{"compound": "α-cristobalite SiO₂(101) with a single-silanol density of 4.9 nm⁻²", "system": "band of the bend of CH bonded to two C and O (2 modes per cell) at the reacting site after the step O-HfCl3* + iPrOH → O-HfCl2(OiPr)* + HCl (earlier: HfCl4 binds at O-H and loses Cl as HCl), 1.6 nm² cell", "method": "r2SCAN+rVV10", "remark": "such values missed their lab check in r2SCAN+rVV10; the product may have lower forms", "ν̃_harm of the band's lowest-wavenumber component [cm-1]": 1349, "harmonic vibrational frequency of the band's highest mode [cm-1]": 1358}